With PET-OMAD-S (machine-learned potential), we obtain for cubic GaAgRhIr (F4̄3m) a formation energy of -0.02 eV/atom.

Calculations on tetragonal ZnMoSc₂ (P4/mmm) with GGA-PBEsol yield a theoretical band gap of 0.00 eV.

With GGA-PBEsol, we obtain for tetragonal MnSr₂SeO₆ (I4/m) (remark: not the ground state) a magnetic moment of 0.30 μB/atom.

With PET-OMat-S (machine-learned potential), we obtain for orthorhombic Sn₃CaSe₄ (Cmmm) a shear modulus (Hill average) of 24.70 GPa, a Young's modulus (Hill average) of 63.34 GPa, a Poisson's ratio (Hill average) of 0.282, a longitudinal speed of sound in a polycrystal of 3.914 km/s, a transverse speed of sound in a polycrystal of 2.156 km/s and an elastic Debye temperature of 236.1 K.